Simulation summary

SbSiSe (C2/m), (100) surface; r²SCAN+rVV10; surface energy σ: 0.17 J m-2
elpasolite Na₂LiAlH₆, (210) face; DFT-r2SCAN; surface energy σ: 0.52 J m-2
Ti₂Ta₃W (P-1, No. 2), (101) face; DFT-r2SCAN; surface energy σ: 2.72 J m-2
V₃Se₂ (I4/mmm, No. 139), (001) face; r²SCAN+rVV10; surface energy σ: 0.24 J m-2
SrZn₂N₂ (P-3m1, No. 164), (01-11) face; DFT-r2SCAN; surface energy σ: 0.94 J m-2
ZrMoN₂ (Pnma, No. 62), (112) face; DFT-r2SCAN; surface energy σ: 2.01 J m-2
MoNiP₈ (P-31c, No. 163), (11-20) face, no spin; DFT-r2SCAN; surface energy σ: 1.12 J m-2
Tl₃S₂ (Pm, No. 6), (100) face; r²SCAN+rVV10; surface energy σ: 0.35 J m-2
rock-salt GaP (Fm-3m), (331) surface; DFT-r2SCAN; surface energy σ: 0.05 J m-2; vs experiment: GaP (zinc-blende, F-43m): surface energy = 1.9 J/m² ((110) face)
LaMgNi₄ (F-43m, No. 216), (111) face; DFT-r2SCAN; surface energy σ: 1.50 J m-2
W4MoO12 (C2/m), (10-1) surface; DFT-r2SCAN; surface energy σ: 0.80 J m-2
cubic TiS₂, (110) face; DFT-r2SCAN; surface energy σ: 0.58 J m-2
Na₂PtS₂ (Cmc2₁, No. 36), (010) face; r²SCAN+rVV10; surface energy σ: 0.72 J m-2
ZrVMo (Imma, No. 74), (100) face; DFT-r2SCAN; surface energy σ: 2.50 J m-2
PbGa₂O₄ (Ama2, No. 40), (010) face; DFT-r2SCAN; surface energy σ: 0.92 J m-2
orthorhombic NaClO4 (Cmcm), (100) surface; DFT-r2SCAN; surface energy σ: 0.13 J m-2
Na₃ScCl₆ (P2₁/c, No. 14), (001) face; DFT-r2SCAN; surface energy σ: 0.25 J m-2
Rb₃AuPb₄ (Pmmn, No. 59), (120) face; DFT-r2SCAN; surface energy σ: 0.23 J m-2
Ir₃Si₂ (P-3m1, No. 164), (01-11) face; DFT-r2SCAN; surface energy σ: 2.15 J m-2
C7H4OClF (P21/c), (20-1) surface; r²SCAN+rVV10; surface energy σ: 0.13 J m-2
Hf2Ga (I4/mcm), (110) surface; DFT-r2SCAN; surface energy σ: 2.22 J m-2
Sr4PbO6 (R-3c), (11-23) surface; DFT-r2SCAN; surface energy σ: 0.96 J m-2
KAg₄F₅ (I4/m, No. 87), (101) face; r²SCAN+rVV10; surface energy σ: 0.57 J m-2
Ba2MgP2 (Cmc21), (001) surface; r²SCAN+rVV10 (remark: may be polar); surface energy σ: 0.83 J m-2
ordered Sc₀.₂₅Ga₀.₇₅N (Cm, No. 8), (010) face; DFT-r2SCAN; surface energy σ: 1.60 J m-2
CaHg₈ (I4/mmm, No. 139), (301) face; DFT-r2SCAN; surface energy σ: 0.33 J m-2
Li₂SnS₃ (C2/c, No. 15), (001) face; DFT-r2SCAN; surface energy σ: 0.45 J m-2
V₃N₂ (R-3c, No. 167), (10-14) face; DFT-r2SCAN; surface energy σ: 2.53 J m-2
NdZnAsO (P4/nmm, No. 129), (103) face; r²SCAN+rVV10 (remark: may be polar); surface energy σ: 1.12 J m-2
Fe₂Ni (P-3m1, No. 164), (01-11) face; DFT-r2SCAN; surface energy σ: 2.09 J m-2
LiSr2GaAs2F2 (P-4m2), (102) surface; DFT-r2SCAN (remark: may be polar); surface energy σ: 0.63 J m-2
Hf2Fe3Si (P63/mmc), (11-20) surface; r²SCAN+rVV10; surface energy σ: 2.85 J m-2